PET-MAD-S 1.6 (machine-learned potential) run on ThCr2Si2-type BaCu₂S₂ finished: lowest zone-center optical phonon frequency (negative if imaginary) = 75.37 cm-1
PBEsol run on Sc₃Ni₂Hg (space group P4/mmm) finished: lowest zone-center optical phonon frequency (negative if imaginary) = 68.49 cm-1
MACE-MPA-0 (machine-learned potential) run on HfZr₂CrN₄ (space group C2) finished: lowest zone-center optical phonon frequency (negative if imaginary) = 86.29 cm-1
SevenNet-l3i5 (machine-learned potential) run on IrCu₁₁ (space group P6̄2m) finished: lowest zone-center optical phonon frequency (negative if imaginary) = 64.30 cm-1
SevenNet-l3i5 (machine-learned potential) run on NbCoNiAl (space group F-43m) finished: lowest zone-center optical phonon frequency (negative if imaginary) = -45.45 cm-1
EAM (force field) run on TiNiCu2 (space group P4/nmm) (remark: doubtful: it relaxed to a cell whose proportions differ from the given one's by over 8%) finished: lowest zone-center optical phonon frequency (negative if imaginary) = 91.85 cm-1
SevenNet-l3i5 (machine-learned potential) run on Sc₅GeS₄ (space group I4/m) finished: lowest zone-center optical phonon frequency (negative if imaginary) = 107.1 cm-1
PBEsol run on CaC₂ (space group I4/mmm) finished: lowest zone-center optical phonon frequency (negative if imaginary) = 233.7 cm-1, direction-averaged optical dielectric constant = 4.184, long-wavelength index of refraction (isotropic average) = 2.046, Δn (ne − no) = 0.282; vs experiment: refractive index 1.75 (tetragonal, at 589 nm, single value), size of the birefringence 0.05 (at 589 nm)
MACE-MPA-0 (machine-learned potential) run on Mg₄BiSe₂Cl (space group I4/mmm) finished: lowest zone-center optical phonon frequency (negative if imaginary) = 42.47 cm-1
SevenNet-0 (machine-learned potential) run on LuCr4Cu3O12 (space group Im-3) finished: lowest zone-center optical phonon frequency (negative if imaginary) = 32.09 cm-1
PET-MAD-S 1.6 (machine-learned potential) run on PbMg₄S₃Se₂ (space group Imm2) finished: lowest zone-center optical phonon frequency (negative if imaginary) = -26.72 cm-1
PET-MAD-S 1.6 (machine-learned potential) run on Y₅InN₆ (space group P2/m) finished: lowest zone-center optical phonon frequency (negative if imaginary) = 87.07 cm-1
PBEsol run on NbMo (space group C2/m) finished: lowest zone-center optical phonon frequency (negative if imaginary) = 184.8 cm-1
MACE-MPA-0 (machine-learned potential) run on TiMoVO6 (space group P-31c) finished: lowest zone-center optical phonon frequency (negative if imaginary) = 71.79 cm-1
MACE-MPA-0 (machine-learned potential) run on AgAuGa₂Se₈ (space group P1̄) finished: lowest zone-center optical phonon frequency (negative if imaginary) = 35.51 cm-1
PBEsol run on CrFe₂Ru (space group I4/mmm) (remark: doubtful) finished: lowest zone-center optical phonon frequency (negative if imaginary) = 171.9 cm-1